Calculated properties

vdW-DF-cx predicts that Y3Te4 [R3m] has a density of 5.75 g cm⁻³, a decomposition energy ΔE_d (compound minus competing phases) of 90 meV per atom and a density of states at the Fermi level of 0.28 per eV per atom. Boltzmann equation in r²SCAN+D4 predicts that HfZrS6 [Pm] has a coherence fraction κ_C/(κ_P + κ_C) at room temperature from r2SCAN BTE calculations of 1.03 %, a directionally averaged lattice thermal conductivity κ_L at room temperature from the r2SCAN phonon BTE of 11.14 W/m-K, a mean phonon Γ/ω (r2SCAN+vdW, 300 K) of 1.3 %, a lattice contribution to the thermal conductivity along the least conducting axis at room temperature, calculated by solving the BTE with the r²SCAN functional of 1.34 W/m-K and a maximum-to-minimum directional phonon thermal conductivity ratio at room temperature from vdW-corrected r²SCAN of 16.3. DFT-PBEsol predicts that CdSbS2Br [C2/m] (temperature: 300) has a phonon thermal conductivity κ_ph in the best heat-conducting direction at room temperature (Boltzmann transport, PBEsol functional) of 1.40 W/m-K, a directionally averaged isotopically pure lattice thermal conductivity κ_lat at room temperature from the Boltzmann transport equation with the PBEsol functional of 0.88 W/m-K, a 4ph share of the total scattering rate of heat-carrying phonons in a PBEsol phonon BTE calculation at room temperature of 15.3 %, a PBEsol BTE phonon MFP at 50% thermal conductivity accumulation at room temperature of 5.8 nm, an a-axis lattice thermal conductivity at room temperature (BTE, PBEsol) of 0.66 W/m-K and a BTE-calculated LTC parallel to the b axis at room temperature using the PBEsol functional of 1.40 W/m-K. isotropic Eliashberg theory in r²SCAN predicts that BaNb4O6 [P4/mmm] has a superconducting critical temperature T_c from the isotropic Eliashberg equations of 0.0 K.